Calculated properties

rev-vdW-DF2 on r²SCAN+rVV10 geometries predicts that one Kr atom in BPSG with an atomic ratio B:P:Si = 3:2:14 (modeled as Si28B6P4O75) (at one cell's bottleneck, in a ring of 7 Si, 1 B and 8 O atoms, centred 1.66 Å from the nearest atom of the undisturbed glass, closest contact Kr to B 2.58 Å) (remark: not checked against measurements; the glass is a bond-switching model) has a permeation energy barrier ΔE_perm (top of the easiest pathway through the glass, with the free gas as zero) of 2.34 eV and an activation energy for diffusion, from the most stable site to the top of the easiest path through the glass of 2.60 eV.
harmonic transition-state theory on RPBE//rev-vdW-DF2 gives the reaction MoO(acac)2* → Mo(acac)2* + O* on Mo(321) (acac: acetylacetonate) a log10 k_fwd (s⁻¹) at 200 °C of 10.3, a log10 k_fwd (s⁻¹) at 300 °C of 10.8, a log10 k_fwd (s⁻¹) at 400 °C of 11.2 and a common logarithm of the rate constant of the back reaction in s⁻¹ per site, at 300 °C and unit coverages of 9.7.
r²SCAN + spin-orbit coupling gives hexagonal barium zirconium selenide (r2SCAN structure) (remark: without dispersion, so weakly bound layers or chains may lie too far apart; its Fermi surface is small, so slight doping could change this greatly; it has a gap, or nearly one, in some functional, so may be no metal) an areal ballistic conductance for transport normal to the (0001) plane of 0.00239 ×10¹⁵ S/m², an areal ballistic conductance for transport normal to the (10-10) plane of 0.00448 ×10¹⁵ S/m², an areal ballistic conductance for transport normal to the (11-20) plane of 0.00452 ×10¹⁵ S/m² and an areal ballistic conductance for transport normal to the (10-11) plane of 0.00362 ×10¹⁵ S/m².
r²SCAN-D4//ωB97X-D3(BJ) gives the gas-phase dissociative ionization e⁻ + MeNH2 → NHMe + H⁺ + 2 e⁻ (parent molecule: methylamine) a thermodynamic threshold (T = 0 K) of 17.57 eV.
RPBE + harmonic transition-state theory on rescaled r²SCAN geometries and vibrations predicts that H(i) migration in trinickel aluminide (Ni3Al) in Pm-3m (no tunneling, under 1 bar of H2, as if the solution stayed dilute and no compound formed) (remark: not checked against measurements; run without spin, though r2SCAN would give the crystal moments; beyond the dilute limit, so only a formal value) has a base-10 logarithm of the permeability in atoms per meter per second at 100 °C of 8.8 and a base-10 logarithm of the permeability in atoms per meter per second at 400 °C of 13.7.
rev-vdW-DF2//r²SCAN+rVV10 gives an inhibitor layer of butylamine (bound by BuNH2 + OH* → C4H10N* + H2O) on amorphous HfO2 with 6.7 OH per 100 Å² of surface (1.19 nm² cell) (remark: r2SCAN+rVV10 missed its lab check on layers' densities and losses; one patch of a glass that a learned potential made; the full layer is unfavourable at 200 °C and 100 Pa) a reaction energy per added molecule from 3.3 to 4.2 per nm² of 0.41 eV and a reaction energy per added molecule from 4.2 to 5 per nm² of 1.07 eV.
ωB97M-V//ωB97X-D3(BJ) predicts that bond cleavage in gaseous WF3⁻ yielding WF2⁻ and a neutral F atom (remark: not checked against measurements; a ground state's spin is unsure) has a ΔE_diss(0 K) of 5.41 eV.
DLPNO-CCSD(T)/CBS//B3LYP-D4 plus ωB97M-V/SMD solvation with no outer waters and a literature proton hydration energy predicts that [Ru(C3H4N2)(H2O)5]²⁺(aq) ⇌ [Ru(C3H4N2)(OH)(H2O)4]⁺(aq) + H⁺(aq) (ligand, in any protonation state: pyrazole) (remark: the same calculation in ωB97M-V/SMD missed its lab check; the method's mean absolute error on like measurements is 4.4 log units) has a pK_a at 25 °C of 9.9.
optB88-vdW//r²SCAN+rVV10 predicts that an inhibitor layer of butanoic acid (bound by nPrCOOH → C4H7O2* + ½ H2) on bare Cu(111) (1.48 nm² cell) (remark: r2SCAN+rVV10 missed its lab check on layers' densities and losses) has a reaction energy per added molecule from 4 to 4.7 per nm² of -1.18 eV, a reaction energy per added molecule from 4.7 to 5.4 per nm² of -0.94 eV, a reaction energy per added molecule from 5.4 to 6.1 per nm² of -0.15 eV and a reaction energy per added molecule from 6.1 to 6.7 per nm² of 0.73 eV.
PBE0-D3(BJ) predicts that gaseous Te(nPr)Cl has a d_Te-C (central atom-ligand bond) of 2.143 Å, a d_Te-Cl (central atom-ligand bond) of 2.341 Å, an intrinsic atomic orbital partial charge on the central tellurium of 0.42 e and a central-atom Te charge from Bader charge analysis of 0.63 e.
r²SCAN+rVV10 predicts that Hf(NMe2)4 adsorbed on β-Si3N4(0001) with 6.0 OH and 6.0 NH per nm² (coverage 0.67 per nm², intact) (remark: not checked against measurements; the surface is metastable, as it has a lower form; at best metastable, as a reacted form is lower in r2SCAN+rVV10) has a ΔE_ads (negative means binding) of -1.04 eV.
B2GP-PLYP-D3(BJ)//ωB97X-D3(BJ) gives gaseous 4-ClC6H4NH2 (name: 4-chloroaniline) a vertical IE of 7.97 eV and an adiabatic ionization energy (AIE) of 7.67 eV.